DFT results

BiSeBr [P3m1], sheet, 2 layers by TPSS → reciprocal of the direction-averaged inverse hole effective mass 1.161 m_0
Cs3K2NaP3H3 [R3] by r²SCAN (remark: doubtful) → reciprocal of the direction-averaged inverse hole effective mass 1.890 m_0
K2C4N4IBr [C2/m] by SCAN (remark: doubtful) → reciprocal of the direction-averaged inverse hole effective mass 1.864 m_0
cubic CaBa3O4 [Pm-3m] by LDA (VWN) → reciprocal of the direction-averaged inverse hole effective mass 1.037 m_0
monoclinic Ge3Sn3Si2 [Cm] by r²SCAN → reciprocal of the direction-averaged inverse hole effective mass 0.067 m_0, energy of mixing ΔE_mix (reference states: Ge3Si5 and Ge3Sn5, both in space group I-42m) 40.36 meV atom⁻¹
monoclinic Bi2STeI2 [Pm], isolated sheet, layer count 1 by rVV10 → reciprocal of the direction-averaged inverse hole effective mass 0.732 m_0
orthorhombic Au2SrSiSe4 [I222] by r²SCAN → reciprocal of the direction-averaged inverse hole effective mass 0.537 m_0
monoclinic CrAgP2S6 [P2/c] by rVV10 (remark: not the ground state; doubtful) → reciprocal of the direction-averaged inverse hole effective mass 1.969 m_0